First-principles data

Within optB88-vdW//rev-vdW-DF2, the reaction Al(CH3)* → Al* + CH3* on Al/Sc-terminated Al3Sc(111) precovered with 13.8 Al per nm² (1.16 nm² cell) (remark: this method puts whole depositions too far uphill) is found to have a reaction energy for separately adsorbed reactants and products of 0.39 eV.